Simulation summary

According to r2SCAN meta-GGA, ordered PdGe₀.₅Si₀.₅ in Pmn2₁ has an electronic DOS in a window of about ±0.2 eV centered on the Fermi energy of 0.232 states/eV per atom.